First-principles data

Calculations on the reaction Ru(C6H6)(chd)* → Ru(C6H6)* + chd* on Ru(0001) precovered with 5.0 O per nm² (1.59 nm² cell, chd: 1,3-cyclohexadiene) with optB88-vdW//rev-vdW-DF2 (remark: the same calculation in rev-vdW-DF2 missed its lab check on clean surfaces' barriers; the path may rise further; any barrier to entering the layer is left out; only an estimate, as no saddle converged) yield an energy of the transition state relative to the gas-phase reactant of -0.41 eV. Calculations on the dissociation of adsorbed SiBr$_3$N(CH$_3$)$_2$ into adsorbed N(CH$_3$)$_2$ and SiBr$_3$ on the Si-terminated C54 TiSi$_2$(111) surface with RPBE//rev-vdW-DF2 (remark: a lower path, on which other bonds change too, may exist; only an estimate, as no saddle converged; further bonds break past the saddle) yield an energy of the transition state relative to the gas-phase reactant of 1.65 eV. Calculations on the reaction Rh(cod)(Cp)* → Rh(cyclo[CCHCHCHCH])(cod)* + H* on Rh(111) precovered with 5.7 NH per nm² (1.57 nm² cell, cod: 1,5-cyclooctadiene) with optB88-vdW//rev-vdW-DF2 (remark: the same calculation in rev-vdW-DF2 missed its lab check on clean surfaces' barriers; any barrier to entering the layer is left out) yield an energy of the transition state relative to the gas-phase reactant of -0.28 eV. With RPBE//rev-vdW-DF2, we obtain for Al(CH$_3$)$_3$* dissociation into Al(CH$_3$)$_2$* and CH$_3$* on F-precovered Mo(110) (10.7 F/nm²) (slab cell with a surface area of 1.12 nm²) (remark: the layer has a lower arrangement that the search missed; the saddle has no imaginary mode on a rigid slab; the layer rearranges into a higher form than its reference, and a lower one may exist) an energy of the transition state relative to the gas-phase reactant of 0.07 eV. Calculations on H atom transfer from adsorbed SiH$_2$Cl$_2$ to the Si-terminated CoSi$_2$(111) surface, leaving SiHCl$_2$* with RPBE//rev-vdW-DF2 (remark: the saddle is mainly another motion than the bond's breaking) yield an energy of the transition state relative to the gas-phase reactant of 0.55 eV. With RPBE//rev-vdW-DF2, we obtain for dissociation of adsorbed SiHF$_3$ into adsorbed SiHF$_2$ and an adsorbed F atom on Si-terminated MnP-type RhSi(011) (axes b < a < c) (remark: only an estimate, as no saddle converged) an energy of the transition state relative to the gas-phase reactant of 0.34 eV. With rev-vdW-DF2, we obtain for the reaction HI* → H* + I* on Al-terminated θ-CuAl2(001) precovered with 13.7 O per nm² (slab cell with a surface area of 1.46 nm²) (remark: this method missed its lab check on clean surfaces' barriers; the layer has a lower arrangement that the search missed; the barrier may be far too high, as the path may not begin at the reactant's lowest pose; the saddle has no imaginary mode on a rigid slab; the surface itself rearranges; counts from the reactant's rearranged layer; the top may be too high, as its layer is in a higher form than the reactant's; may include a further rebuilding of the surface; the saddle is mainly another motion than the bond's breaking) an energy of the transition state relative to the gas-phase reactant of 1.03 eV. With RPBE//rev-vdW-DF2, we obtain for the elementary step *CH$_3$CH$_2$CH$_2$CH$_3$ → *CH$_3$CH$_2$CH$_2$CH$_2$ + *H on the Ni/Si-terminated (010) facet of NiSi in the cell setting with b < a < c an energy of the transition state relative to the gas-phase reactant of 1.77 eV. With optB88-vdW//rev-vdW-DF2, we obtain for the surface reaction NH$_3$* → NH$_2$* + H* over Ir(111) in the presence of 1.9 adsorbed acac groups per nm² (1.61 nm² cell, acac: acetylacetonate) (remark: the same calculation in rev-vdW-DF2 missed its lab check on clean surfaces' barriers; any barrier to entering the layer is left out) an energy of the transition state relative to the gas-phase reactant of -0.04 eV. Calculations on BH$_2$I* dissociation to BHI* + H* at the (111) surface of copper with rev-vdW-DF2 (remark: this method missed its lab check; only an estimate, as no saddle converged; a reactant or product has no intact minimum) yield an energy of the transition state relative to the gas-phase reactant of -0.30 eV. Calculations on the splitting of surface-bound Si$_3$H$_8$ into surface-bound SiH$_3$SiH$_2$ and SiH$_3$ on the Si-terminated (210) face of TiSi (b shortest, a longest) with optB88-vdW//rev-vdW-DF2 (remark: the same calculation in rev-vdW-DF2 missed its lab check; it probably has a faster way to split) yield an energy of the transition state relative to the gas-phase reactant of -1.87 eV. Calculations on bond cleavage in SiH$_3$N(CH$_3$)$_2$* yielding N(CH$_3$)$_2$* and SiH$_3$* on a hexagonal MoSi$_2$(10-11) surface terminated by Si atoms with RPBE//rev-vdW-DF2 yield an energy of the transition state relative to the gas-phase reactant of 0.81 eV.